First-principles data

Crystal  Space group  Case  Method  Remark  Enthalpy referenced to the sphalerite-type structure [meV per atom]
tantalum germanide (TaGe)  P6$_{3}$/mmc  4 GPa, wurtzite starting geometry  DFT (LDA)  doubtful: it includes the strain energy of another functional's geometry  -779.9
SnGe  P63/mmc  at 4.5 GPa  DFT-PBEsol  doubtful: it includes the strain energy of another functional's geometry  -29.36
manganese telluride (MnTe)  P6$_{3}$/mmc  at a pressure of 3 GPa  PET-OMat-S (machine-learned potential)  -  -210.0